According to Boltzmann equation in r2SCAN+rVV10, Hg3ZnS4 (P3121) has a mean width of the phonons, as a share of their frequency, at 300 K by the Boltzmann equation in r2SCAN of 11.74 %.

At the Boltzmann equation in r2SCAN level, cesium metagermanate (P6$_{3}$, hexagonal) (temperature: 300) shows a mean width of the phonons, as a share of their frequency, at 300 K by the Boltzmann equation in r2SCAN of 38.55 %.

At the Boltzmann equation in r2SCAN+rVV10 level, Bi$_{2}$GeTe$_{4}$ (R$\bar{3}$m, rhombohedral) (temperature: 300) shows a mean width of the phonons, as a share of their frequency, at 300 K by the Boltzmann equation in r2SCAN of 8.52 %.

At the Boltzmann equation in r2SCAN level, Sr$_{4}$Zn$_{4}$Sn$_{19}$ (I$\bar{4}$3m, cubic) (temperature: 300) shows a mean width of the phonons, as a share of their frequency, at 300 K by the Boltzmann equation in r2SCAN of 8.70 %.

According to Boltzmann equation in r2SCAN, RbHgCd$_{2}$Te$_{3}$ (P4$_{2}$/mnm, tetragonal) (temperature: 300) has a mean width of the phonons, as a share of their frequency, at 300 K by the Boltzmann equation in r2SCAN of 10.16 %.

At the Boltzmann equation in r2SCAN+rVV10 level, ScInSe$_{2}$ (R$\bar{3}$m, rhombohedral) (temperature: 300) shows a mean width of the phonons, as a share of their frequency, at 300 K by the Boltzmann equation in r2SCAN of 18.50 %.

According to Boltzmann equation in r2SCAN, AlCrP$_{2}$O$_{2}$N$_{4}$ (Pmc2$_{1}$, orthorhombic) (temperature: 300, grain: 20) has a mean width of the phonons, as a share of their frequency, at 300 K by the Boltzmann equation in r2SCAN of 0.44 % and a share of the lattice thermal conductivity that is tunnelling between modes at 300 K by the Boltzmann equation in r2SCAN of 0.59 %.

At the Boltzmann equation in r2SCAN level, CsPO3 (P-421c) (temperature: 300) shows a mean width of the phonons, as a share of their frequency, at 300 K by the Boltzmann equation in r2SCAN of 8.60 %.

At the Boltzmann equation in r2SCAN level, K2NiF6 (Fm-3m) (temperature: 300) shows a mean width of the phonons, as a share of their frequency, at 300 K by the Boltzmann equation in r2SCAN of 10.70 %.

At the Boltzmann equation in r2SCAN level, PbLaCuSe$_{3}$ (Pnma, orthorhombic) (temperature: 300) shows a mean width of the phonons, as a share of their frequency, at 300 K by the Boltzmann equation in r2SCAN of 15.51 %.

At the Boltzmann equation in r2SCAN level, Li$_{3}$Nb$_{3}$MoRu$_{4}$Ge$_{4}$ (R3m, rhombohedral) (temperature: 300) shows a mean width of the phonons, as a share of their frequency, at 300 K by the Boltzmann equation in r2SCAN of 0.33 % and a share of the lattice thermal conductivity that is tunnelling between modes at 300 K by the Boltzmann equation in r2SCAN of 2.35 %.

According to Boltzmann equation in r2SCAN, Sr$_{2}$Si$_{5}$N$_{8}$ (Cc, monoclinic) (temperature: 300) has a mean width of the phonons, as a share of their frequency, at 300 K by the Boltzmann equation in r2SCAN of 0.78 % and a share of the lattice thermal conductivity that is tunnelling between modes at 300 K by the Boltzmann equation in r2SCAN of 4.94 %.